LaZnRhGe2 in I-4m2, (1 0 0)-oriented surface, 6.2 Å film by GGA-PBEsol → surface energy 1.38 J/m²
Cs2AgAuTe2 in P-6m2, (11-20)-oriented surface, 9.5 Å film by DFT-LDA (remark: doubtful: it includes the strain energy of another functional's geometry) → surface energy 0.31 J/m²
CdIn2GeAs4 in I-42m, (1 0 0)-oriented surface, 15.1 Å film by PBEsol+D3 (remark: doubtful: it includes the strain energy of another functional's geometry) → surface energy 1.15 J/m²
Sr8RhAu2 in C2/m, (0 1 0)-oriented surface, 9.6 Å film by GGA-PBEsol → surface energy 0.41 J/m²
La2PdO2 in I4/mmm, (1 0 0)-oriented surface, 3.9 Å film by MACE-MPA-0 (machine-learned potential) → surface energy 0.69 J/m²
Y3Ag2In in P4/mmm, (1 0 1)-oriented surface, 10.3 Å film by HSE06 hybrid DFT (remark: doubtful: it includes the strain energy of another functional's geometry) → surface energy 1.22 J/m²
In4P3Sb in R3m, (11-20)-oriented surface, 10.7 Å film by r2SCAN meta-GGA → surface energy 0.55 J/m²
CoPd in P-3m1, (10-10)-oriented surface, 9.1 Å film by r2SCAN meta-GGA → surface energy 1.73 J/m²
BaZnO2 in Pnma, (100) surface, 14.9 Å film by r2SCAN meta-GGA → surface energy 1.05 J/m²
Fe6PdNi5 in Cmmm, (010) surface, 15.9 Å film by GGA-PBEsol → surface energy 2.81 J/m²
In2Al2AsSb3 in P1, (0 1 0)-oriented surface, 4.4 Å film by r2SCAN+SOC (remark: doubtful: it includes the strain energy of another functional's geometry) → surface energy 0.45 J/m²
yttrium selenide fluoride (YSeF) in P63/mmc, (10-10)-oriented surface, 10.5 Å film by r2SCAN meta-GGA → surface energy 0.97 J/m²